Computed values

* coincidence interface of Ru(0001) with N-terminated WC-type TaN(0001), domain-matched at 16:13 surface unit cells, 13.9° twist, TaN carrying strains of 2.2% and 2.2%: RPBE (remark: not checked against measurements; an idealized interface; its electronic or magnetic state is unsure) work of cleaving inside the Ru, leaving its interfacial layer attached 5.04 J m⁻²